{"formula": "UVF6", "sg": "Fm-3m", "xc": "r2SCANh", "net moment [μB per atom]": 0.62}
{"formula": "Pa₂Pt₂Sn", "sg": "Cmmm, orthorhombic", "xc": "DFT (r2SCAN)", "net moment [μB per atom]": 0.00}
{"formula": "GdScAu2", "sg": "Fm-3m", "xc": "DFT (r2SCAN)", "net moment [μB per atom]": 0.00}
{"formula": "CsBaBiO4", "sg": "I4mm", "xc": "r2SCANh", "net moment [μB per atom]": 0.00}
{"formula": "Cs₂LaIO₆", "sg": "R-3m, rhombohedral", "xc": "r2SCAN+rVV10", "net moment [μB per atom]": 0.00}
{"formula": "NaNiF4", "sg": "Cmc21", "xc": "hybrid DFT (HSE06)", "net moment [μB per atom]": 0.17}
{"formula": "CsK₂Cu₂Cl₇", "sg": "Ccce, orthorhombic", "xc": "r2SCAN+rVV10", "net moment [μB per atom]": 0.00}
{"formula": "LuAgSe₂", "sg": "P2₁2₁2₁, orthorhombic", "xc": "r2SCAN+D4", "net moment [μB per atom]": 0.00}